Formula & Case & Functional & Result \\
\hline
initial intermediate in aqueous-phase In–As bond breaking by HF in the In(OH)2(H2O)–AsH2 cluster model of InAs & 1 further explicit water, etchant at 1 mol/L, a path on which the metal first binds the new group; at this point: with the bond whole and a new group other than water on the metal & B3LYP-D4/C-PCM & In–As_LG distance (LG: leaving group) 2.581 Å; In–F distance to the incoming group 2.103 Å; entering group–reaction centre–leaving group bond angle 116 ° \\
TS3 for In–As cleavage by HF in the InAs cluster model In(OH)2(H2O)-AsH2 in aqueous solution & 4 further explicit waters, etchant at 1 mol/L, a path on which the metal first binds the new group; at this point: In-As breaks & B3LYP-D4/C-PCM & In–As_LG distance (LG: leaving group) 3.657 Å; absolute value of the imaginary frequency 53 cm^-1 \\
first transition state for hydrolysis of the In-As bond of the InAs cluster model In(OH)2(H2O)-AsH2 in aqueous solution & 4 further explicit waters, in pure water, hydrolysis; at this point: H transfer & B3LYP-D4/C-PCM & In–As_LG distance (LG: leaving group) 2.599 Å; absolute value of the imaginary frequency 924 cm^-1 \\